Computed values

Pb3SnO8 in No. 71 / HSE06+D3(BJ) / calculated band gap 0.39 eV